Task: estimate the r²SCAN result for B2AsBi in P-4m2 (remark: without LO-TO splitting).
Answer: top optical phonon 640 cm⁻¹

Q: What does SevenNet-l3i5 (machine-learned potential) give for HfAuLi2 in F-43m?
A: The shear modulus (Hill average) is 14.56 GPa, the Young's modulus (Hill average) is 41.23 GPa, the elastic constant C11 is 97.52 GPa, the elastic constant C12 is 74.10 GPa, the elastic constant C44 is 16.84 GPa and the Poisson's ratio (Hill average) is 0.416.